{"compound": "rhombohedral LaAlO3", "space_group": "R-3c, rhombohedral", "system": "Zn in an interstitial position (Zn_{i})", "method": "DD-RSH-CAM", "remark": "a lower state may be missing; this method missed its lab check on levels", "zero-phonon line energy E_ZPL for capture of a hole by the defect with charge +1 [eV]": 5.04, "d_FC (hole capture, initial charge state +1) [eV]": 0.93, "mean energy of the phonons coupled to hole capture by a centre of charge +1 [meV]": 58, "Huang–Rhys factor S (lower bound, hole capture, q = +1)": 15.9, "classical NMP hole-capture barrier (initial charge state +1) [eV]": 4.57, "E_em (radiative h⁺ capture, initial charge +1) [eV]": 4.12}
{"compound": "the reaction Al(CH3)2Cl2* + TiCl3* → Ti(CH3)Cl3* + Al(CH3)Cl2* on Al-terminated Al3Ti(110)", "method": "harmonic transition-state theory on optB88-vdW//rev-vdW-DF2", "remark": "the same calculation in rev-vdW-DF2 missed its lab check on barriers; the barrier may be too low, as DFT didn't follow the whole path; only an estimate, as no saddle converged", "common logarithm of the rate constant of the forward reaction in s⁻¹ per site, at 200 °C and unit coverages": 4.3, "common logarithm of the rate constant of the forward reaction in s⁻¹ per site, at 300 °C and unit coverages": 5.5, "common logarithm of the rate constant of the forward reaction in s⁻¹ per site, at 400 °C and unit coverages": 6.4, "log10 of the reverse rate constant in s⁻¹ at 300 °C, per site at unit coverages": 2.2}
{"compound": "β-Si3N4", "space_group": "P63/m, hexagonal", "system": "Cd-on-Si substitution (Cd_{Si}), charge -1, spin 1/2, about Cs symmetry, nucleus: Si with 4 N at 1.64 to 1.77 Å, 3.61 Å from the atom with the most spin, mean of 2 alike", "method": "r2SCAN on HSE06 geometries", "local spin population from Voronoi analysis [electrons]": 0.001}
{"compound": "TaN", "space_group": "P-62m", "system": "Cu migration by the vacancy mechanism, on Ta's site, paired with a vacancy of Ta", "method": "r2SCAN", "net Bader charge of the Cu atom in the transition state [e]": 0.45, "magnetic moment of Cu at the transition state [Bohr magnetons]": 0.02, "relaxation volume ΔV_rel at the transition state [Å3]": 3.7, "minimum Cu-N distance at the transition state [Å]": 1.91}
{"compound": "amorphous Ga-Zn-O with Ga:Zn = 1:5", "system": "O atom (neighbours Zn at 1.92 Å (which has 4 O), Zn at 1.97 Å (4 O), Ga at 1.99 Å (5 O), Zn at 2.08 Å (4 O)), defect-free, quenched sample 1, 1 eV broadening, energy scale calibrated to ZnO's measured peak", "method": "LAK with a full core hole on r2SCAN geometries", "remark": "such values missed their lab check; a learned potential made the glass", "oxygen K-edge XAS onset (0.25 Mb cross-section threshold) [eV]": 532.17, "E_centroid (O K-edge XAS, 528–548 eV) [eV]": 538.76, "O K-edge XAS peak position (1st of 3 peaks) [eV]": 533.9, "O K-edge XAS peak position (peak 2 of 3) [eV]": 535.9, "energy of the 3rd of 3 absorption maxima at the oxygen K edge [eV]": 540.5}
{"compound": "amorphous In-Zn-O with In:Zn = 5:1", "system": "O atom (bonded to 3 In; 3.54 Å from the defect) at an O vacancy holding one H (charge +1; as H on metal; the missing O was bonded to 2 In and 2 Zn; nearest metals Zn at 1.9 Å, In at 2.2 Å, In at 2.3 Å, Zn at 2.7 Å and In at 3.8 Å)", "method": "r2SCAN", "remark": "not checked against measurements; a learned potential made the glass; without the cell's charged background, about 0.2 eV higher per unit of positive charge; with the core hole its sign may differ", "ΔE_B(O 1s, initial state) with respect to the pristine-film O average [eV]": -0.44, "initial-state O 1s core-level binding energy shift relative to the same atom in the defect-free structure [eV]": 0.07}
{"compound": "BCl3 on GaN(10-10) with every top Ga capped by one OH and every top N capped by one H", "system": "coverage 1.01 per nm², intact", "method": "r2SCAN+rVV10", "remark": "at best metastable, as a reacted form is lower in r2SCAN+rVV10; a bond of the surface opens", "minimum B-O distance between adsorbate B and surface O [Å]": 1.37, "shortest hydrogen bond donated by surface O-H groups, H···Cl distance [Å]": 1.98, "largest change in B-Cl bond length on adsorption [Å]": 0.288}
{"compound": "clean Mo(110)", "system": "band of the antisymmetric Mo-C stretch of C bonded to three Mo, O and W (the 2nd highest in wavenumber of 3 such; one mode per cell) at the reacting site after the step W(CO)6 → W(CO)5* + CO*, 1.1 nm² cell", "method": "r2SCAN+rVV10", "remark": "not checked against measurements; the product may have lower forms", "infrared intensity per cell for polarization perpendicular to the surface [km/mol]": 0.6}